Simulation summary

compound; symmetry; method; remark; bulk modulus B0 [GPa]; experiment
Sn4SO7; R3, No. 146; SevenNet-0 (machine-learned potential); -; 150; -
Hf2VS4Te2; C2/m, No. 12; rVV10; -; 27; -
Mn2FePdNi2; P4mm, No. 99; SevenNet-0 (machine-learned potential); doubtful: it relaxed to a cell whose proportions differ from the given one's by over 8%; 146; -
TaWCo4; P-3m1, No. 164; SevenNet-l3i5 (machine-learned potential); -; 256; -
V2Nb3Ta2C7; R3m; PBEsol; -; 324; -
Zr2AlSi2; Immm, No. 71; PET-OMAD-S (machine-learned potential); -; 126; -
CoNi4; R-3m, No. 166; PBEsol; -; 233; -
Ti2Ta2Co3RuAl8; Fmm2, No. 42; PET-OMat-S (machine-learned potential); -; 125; -
MgSn2Pb2Se5; Cm, No. 8; SevenNet-l3i5 (machine-learned potential); -; 43; -
As2O3; C2; rev-vdW-DF2; -; 16; As2O3 (amorphous): bulk modulus 10.9 GPa
CoIn2; I4/mcm; PBEsol; -; 53; -
ordered Nb2Se1.5S1.5; Pm, No. 6; PBEsol; -; 92; -
Ba4Mo2S5O3; C2/m, No. 12; PBEsol; -; 83; -
Cs2Na4CuAgO4; Cmmm, No. 65; PBEsol; doubtful: it relaxed to a cell whose proportions differ from the given one's by over 8%; 39; -
Mg6IrZn; I4/mmm; HSE12s; -; 57; -
TaMoN2; P2; PBEsol; -; 366; -
NbW3Co4Ge4; Pm, No. 6; SevenNet-0 (machine-learned potential); -; 218; -
Ti2PtAl3; Cmmm; EAM (force field); doubtful: it relaxed to a cell whose proportions differ from the given one's by over 8%; 108; -
Rh2AgAu3Zn6; I4mm, No. 107; PET-OMAD-S (machine-learned potential); -; 139; -
Ag4CuAl3; P2/m; MACE-MPA-0 (machine-learned potential); -; 89; -
SrCaSe2S2; Pnc2, No. 30; r2SCAN; -; 52; -
AgAlSTe; Cc, No. 9; WC; -; 59; -
Ca4AuAgN2; Amm2; PBEsol; -; 62; -
Ba2IrGaN; P4/mmm; PET-OMat-S (machine-learned potential); -; 58; -